Computed values

We ran r2SCAN on monoclinic SnB12H12 in C2/c and found that its theoretical E_gap is 3.72 eV.
We ran HSE06 on tetragonal CrLa3N5 in I4/mcm and found that its theoretical E_gap is 1.25 eV.